First-principles data

Crystal & Symmetry & System & Functional & Volumetric strain [%] \\
\hline
Lu & P63/mmc & at 4 GPa & PBEsol & -6.783 \\
tetragonal NiZr2 & I4/mcm, no. 140 & at 1.5 GPa & PBEsol & -1.127 \\
tetragonal ZrCo2Si2 & I4/mmm, no. 139 & at 10 GPa & PBEsol & -4.430 \\
rhombohedral AlBAs2 & R3m, no. 160 & at 5 GPa & PBEsol & -4.906 \\